Calculated properties

crystal; symmetry; system; method; result
NiFe3; C2/m; -; PBEsol; average distance from Fe to its 12 nearest neighbors 2.489 Å
Co8FeAg; P2/c; 2 + 2 superlattice; PBEsol; "average distance from Fe to its 12 nearest neighbors 2.542 Å; average distance from Ag to its 12 nearest neighbors 2.572 Å"